First-principles data

We ran transition-state theory on PBE0-D3(BJ) on the gas-phase reaction Te(OEt)2 + H2O → Te(OH)(OEt) + EtOH (remark: not checked against measurements; the barrier from the reactants' complex may be much higher) and found that its log10 of the pseudo-first-order rate constant in s⁻¹ at 100 Pa of co-reactant and 200 °C is -3.3, its log10 of the pseudo-first-order rate constant in s⁻¹ at 100 Pa of co-reactant and 300 °C is -2.3 and its log10 of the pseudo-first-order rate constant in s⁻¹ at 100 Pa of co-reactant and 400 °C is -1.6. We ran LAK on r2SCAN geometries on an O atom (bonded to 3 In and 1 Zn; 2.92 Å from the defect) at interstitial H (charge -1; as H on metal; nearest metals Ga at 1.6 Å, Zn at 1.8 Å, Ga at 3.0 Å, Zn at 3.2 Å and Ga at 3.3 Å) in InGaZnO4 (amorphous, low density, 5.24 g/cm³) (remark: such values missed their lab check; a learned potential made the glass; usually not the lowest form at this charge) and found that its oxygen-17 quadrupolar coupling C_Q is 1.66 MHz. We ran transition-state theory on ωB97M-V//r2SCAN+rVV10 on the reaction N-H* + Hf(NEtMe)4 → N-Hf(NEtMe)3* + HNEtMe (first ligand exchange) on β-Si3N4(0001) terminated with 6.0 NH2 and 6.0 NH groups per nm² (1.50 nm² cell) (remark: r2SCAN+rVV10 missed its lab check on barriers) and found that its log10(k/s⁻¹) from the adsorbed state at 100 °C is 0.8, its log10(k/s⁻¹) from the adsorbed state at 200 °C is 3.2, its log10(k/s⁻¹) from the adsorbed state at 300 °C is 4.7 and its log10(k/s⁻¹) from the adsorbed state at 400 °C is 5.8. We ran ωB97X-D3(BJ) on gaseous TeF3⁺ (singlet, cation of: tellurium trifluoride) and found that its harmonic wave number ν̃ of vibration 1 of 6 in order of increasing energy is 228 cm^-1, its harmonic wave number ν̃ of vibration 2 of 6 in order of increasing energy is 230 cm^-1, its harmonic wave number ν̃ of vibration 3 of 6 in order of increasing energy is 280 cm^-1, its harmonic wave number ν̃ of vibration 4 of 6 in order of increasing energy is 764 cm^-1, its harmonic wave number ν̃ of vibration 5 of 6 in order of increasing energy is 764 cm^-1 and its harmonic wave number ν̃ of vibration 6 of 6 in order of increasing energy is 777 cm^-1. When Ba-doped tetragonal (P42/nmc) HfO2 with Ba on 6.25% of cation sites and compensating vacancies on 3.12% of O sites (stress-free, one quasi-random Hf30Ba2O62 cell) is calculated with DFT-HSE06 (remark: not checked against measurements; the tetragonal cell is distorted, and is tetragonal only on average), the theoretical band gap (counting any defect levels) is 5.92 eV. When gaseous PO2H (name: hydridodioxophosphorus) is calculated with CCSD(T)//ωB97X-D3(BJ) (remark: not checked against measurements), the vertical ionization energy is 12.91 eV, the adiabatic ionisation energy is 12.42 eV, the adiabatic electron affinity is 1.17 eV and the anion VDE is 2.14 eV. We ran rev-vdW-DF2 on N2O adsorbed on Rh(111) already carrying 6.0 Cl adatoms per square nanometre (1.01 nm² cell) and found that its sum of net atomic Bader charges over the adsorbate is -0.08 e, its change in surface work function after adsorption is 0.00 eV and its top harmonic vibrational frequency of the adsorbed species is 2315 cm^-1. When gaseous dmamp (name: 1-dimethylamino-2-methyl-2-propoxyl radical) is calculated with binary-encounter-Bethe (BEB) theory on Hartree-Fock orbitals with an ωB97M-V threshold (remark: not checked against measurements), the electron-impact TICS at 8 eV is 0.0105 Å², the electron-impact TICS at 10 eV is 0.251 Å², the electron-impact TICS at 12 eV is 0.581 Å², the electron-impact TICS at 15 eV is 1.60 Å², the electron-impact TICS at 20 eV is 5.27 Å² and the electron-impact TICS at 30 eV is 11.4 Å².